Computed values

ωB97M-V/SMD//B3LYP-D4 with 12 explicit outer waters predicts that the solution-phase equilibrium C₂H₄NO₂⁻ + [Sc(C₂H₅NO₂)(OH)(H₂O)₄]²⁺ ⇌ [Sc(C₂H₄NO₂)₂(H₂O)₃]⁺ + 2 H₂O (solvent: water) (ligand, in any protonation state: glycinate) (remark: this method missed its lab check; the method's mean absolute error on like measurements is 2.5 log units) has a base-10 logarithm of the binding constant K at 25 °C of 6.0 and a standard Gibbs free energy of reaction at 25 °C of -34.1 kJ/mol.